## Bi3Zr4 (space group I-43d), Sn_Bi, 1/12 substitution
HSE06 hybrid DFT results
density of states within about 0.4 eV of the Fermi energy: 0.574 states/eV per atom

## Cs2AgPbCl6 (space group I4/m)
HSE12s results
density of states within about 0.4 eV of the Fermi energy: 0.149 states/eV per atom

## HfSc2N3 (space group P-3m1), neutral v_Hf, 24-atom host supercell
HSE06 hybrid DFT results
density of states within about 0.4 eV of the Fermi energy: 0.010 states/eV per atom

## cobalt distannide (space group I4/mcm), Ti_Co, 1/8 substitution
HSE06 hybrid DFT results
density of states within about 0.4 eV of the Fermi energy: 0.385 states/eV per atom

## MnAu5Cu6 (space group Immm)
HSE06 hybrid DFT results
density of states within about 0.4 eV of the Fermi energy: 0.244 states/eV per atom
spin polarisation near the Fermi level: -4.51 %
highest spin magnetic moment among all atomic sites: 4.437 μB

## Hf6GeAs2 (space group P31m), Zr_Hf (12-fold site), 1/18 substitution
GGA-PBEsol results
density of states within about 0.4 eV of the Fermi energy: 0.462 states/eV per atom

## Rh3Ir3Mo2 (space group P-6m2), Pt_Ir, 1/9 substitution
GGA-PBEsol results
density of states within about 0.4 eV of the Fermi energy: 0.756 states/eV per atom

## Co5PtAl6 (space group Cmmm), neutral Al-on-Co antisite (site 3 of 3), 36-atom cell
EV93 results
density of states within about 0.4 eV of the Fermi energy: 0.410 states/eV per atom
spin polarisation near the Fermi level: 31.38 %
net spin magnetisation per cell: 6.066 μB
highest spin magnetic moment among all atomic sites: 0.626 μB

## beta-tungsten monoboride (space group Cmcm)
r²SCAN+SOC results
density of states within about 0.4 eV of the Fermi energy: 0.364 states/eV per atom

## 2H-niobium ditelluride, neutral Te_i, 24-atom host supercell
optB88-vdW results
density of states within about 0.4 eV of the Fermi energy: 0.484 states/eV per atom

## BaCu2Si (space group R-3m), neutral Cu vacancy, 32-atom cell
GAM results
density of states within about 0.4 eV of the Fermi energy: 0.453 states/eV per atom

## W3VS7Te (space group P1)
r²SCAN+D3(BJ) results
remark: doubtful
density of states within about 0.4 eV of the Fermi energy: 0.303 states/eV per atom